Computed values

When RhOF (space group Pmmn) is calculated with r2SCAN+rVV10, the energy above competing phases is 64 meV/atom.